orthorhombic Ag4 Ga5 Mg2 [Immm, orthorhombic]
functional: DFT (r2SCAN)
mean Bader basin volume V_Bader of Mg: 7.7 Å3
mean Bader basin volume V_Bader of Ag: 21.9 Å3
mean Bader basin volume V_Bader of Ga: 19.1 Å3

BaCu3In2 [Cmcm]
functional: DFT (r2SCAN)
electric field gradient (EFG) V_zz at barium nuclei: 2.80 ×10²¹ V/m²
η_Q(Ba): 0.66
unsigned quadrupole coupling constant (QCC) of Ba: 16.0 MHz
maximum barium nuclear quadrupole resonance (NQR) frequency: 8.54 MHz
electric field gradient (EFG) V_zz at indium nuclei: 3.77 ×10²¹ V/m²
η_Q(In): 0.33

monoclinic Ba3 Ca1 Np2 O9 [C2/m, monoclinic]
functional: r2SCAN shifted to the HSE06 gap
zero-frequency electronic refractive index: 1.99
electronic dielectric constant: 3.95
n(589 nm): 2.03
long-wavelength birefringence: 0.017
optical anisotropy Δn (589 nm): 0.020
V_d: 30

tetragonal Mg5 Mo2 O30 Sr10 W3 [I4/m, tetragonal]
functional: r2SCAN shifted to the HSE06 gap
zero-frequency electronic refractive index: 2.09
electronic dielectric constant: 4.38
n(589 nm): 2.16
long-wavelength birefringence: 0.006
optical anisotropy Δn (589 nm): 0.006
V_d: 20

orthorhombic Al2 Rh1 Y1 [Cmcm, orthorhombic]
functional: DFT (r2SCAN)
energy width ΔE of the hyperbolic window: 0.00 eV
mean imaginary part of the interband dielectric function from 800 to 2500 nm: 30

rhombohedral Ce3 Li3 Pu1 S8 [R-3m, rhombohedral]
functional: DFT (r2SCAN)
magnetization M: 0.47 μ_B/atom

C12H17NO7 [C2]
functional: DFT (r2SCAN)
E_g (r2SCAN, no SOC): 5.32 eV

La(CO3)(OH) [P212121]
functional: DFT (r2SCAN)
electron effective mass m*: 10.00 m_e